With PBEsol, we obtain for the band of the antisymmetric Si-H stretch of SiH2 bonded to Ge and Si (one mode per cell) at the reacting site after the step Si2H6(g) → Si2H5* + H* (at the two atoms of one dimer (bare Si and bare Ge)) on otherwise H-covered Si(001)-2×1 (2.4 nm² cell) (remark: the product may have lower forms) a harmonic wavenumber of 2132 cm-1.